DFT results

When an isolated [100] nanowire with a diameter of 0.82 nm, made of HfSi$_{2}$ (Cmcm) (12 atoms per repeat, as Hf4Si8) is calculated with r2SCAN meta-GGA (remark: partly reconstructed from the ideal cut), the density of states at the Fermi level is 0.610 states/(eV atom).

We ran TASK on a Ge dangling bond (backed by two Si and one Ge) with Sb in place of the Ge near the interface of SiO2 on relaxed Si0.5Ge0.5(001) (0.9 Å into the Si0.5Ge0.5 from interface 1) (remark: one site in one model; one charge is only metastable; the same calculation in HSE06 missed its lab check) and found that its +1/0 trap level above the Si$_{0.5}$Ge$_{0.5}$ valence band edge is -1.87 eV.

When a Ga atom (bonded to 4 O; 3.23 Å from the defect) at an O vacancy holding one H (charge +1; as H on metal; the missing O was bonded to 1 In, 1 Ga and 1 Zn; nearest metals Zn at 2.0 Å, Ga at 2.0 Å, In at 2.9 Å, Ga at 3.1 Å and Ga at 3.2 Å) in amorphous mixed oxide of indium, gallium and zinc in the atomic proportions 1:2:1 is calculated with LAK on r2SCAN geometries (remark: such values missed their lab check; a learned potential made the glass), the ⁷¹Ga NMR quadrupolar coupling parameter C_Q is 14.0 MHz.

When the reaction COOH* → CO2* + H* on Al-terminated D023-ZrAl3(110) is calculated with harmonic transition-state theory on RPBE//rev-vdW-DF2, the lg(k$_{fwd}$/s⁻¹) at 200 °C is 0.1, the lg(k$_{fwd}$/s⁻¹) at 300 °C is 2.4, the lg(k$_{fwd}$/s⁻¹) at 400 °C is 4.0 and the log10(k$_{rev}$/s⁻¹) at 300 °C, per site at unit coverages is 2.5.

We ran HSE06 on r2SCAN geometries on a Zn atom (bonded to 5 O; 3.86 Å from the defect) at an O vacancy with one H 2.2 Å away (charge -1; as H on metal; the missing O was bonded to 2 Ga and 1 Zn; the metals nearest to the vacant site are Ga at 1.6 Å, Zn at 1.7 Å, Ga at 2.7 Å, Zn at 3.1 Å and Zn at 3.2 Å) in amorphous mixed oxide of indium, gallium and zinc in the atomic proportions 1:1:2 (remark: such values missed their lab check; a learned potential made the glass; metals trap two of the electrons, and in HSE06 such forms are almost never as stable as charge +1; includes a lasting rearrangement of the glass) and found that its ⁶⁷Zn quadrupole coupling constant (C_Q) is 20.9 MHz.

When a Cl atom (bonded to Al of the surface; accepting 2 H bonds from O) of reacted SiMe3Cl (split into C3H9Si (on O) and Cl (on Al)) on hydroxylated α-Al$_{2}$O$_{3}$(1$\bar{1}$02) surface with 4.1 terminal and 4.1 bridging OH groups per nm² (coverage 0.82 per nm²) is calculated with HSE06 ΔSCF on r2SCAN+rVV10 geometries (remark: its lab check passed, but had no case like this; other products may be lower), the Cl 2p3/2 core-level binding energy (CLBE, from the surface's pre-adsorption vacuum level, aligned to one measured peak) is 203.59 eV.

We ran RPBE on r2SCAN+rVV10 geometries on Re adatom on freestanding 1T-PtSe$_{2}$ (monolayer) with an isolated Pt vacancy (remark: the same calculation in r2SCAN+rVV10 missed its lab check; the top is a crossing of two electronic states) and found that its E$_{TS}$ (through-sheet penetration, free atom = 0) is -2.77 eV.

We ran r2SCAN on HSE06 geometries on a Sc-for-Si substitution next to a P-for-C substitution in 4H-SiC (4H polytype, charge +1, spin 1/2, on the quasi-cubic site of C and the quasi-cubic site of Si, about Cs symmetry, nucleus: Sc with 4 C at 2.07 to 2.37 Å and 1 P at 2.43 Å, part of the defect, 2.14 Å from the atom with the most spin) and found that its net unpaired spin inside the atomic Voronoi polyhedron is 0.093 electrons.